First-principles data

## AlGa2As3 in Cc, No. 9
r²SCAN results
me*: 0.17 mₑ

## Al2PAs in R3m, No. 160, neutral As vacancy (VAs), 28-atom cell, from the pure elements
r²SCAN results
remark: doubtful: it includes the strain energy of another functional's geometry
E_f: 4.44 eV